{"formula": "cyclo[C(CH(CH3)2)CH2CH2CH(CH3)CH2CH2] adsorbed on Ru(10-15)", "xc": "rev-vdW-DF2", "shortest bond from adsorbate C to surface Ru [Å]": 2.15, "shortest bond from adsorbate H to surface Ru [Å]": 1.77, "longest C-C bond length within the adsorbate [Å]": 1.53, "C-H bond length within the adsorbate [Å]": 1.27}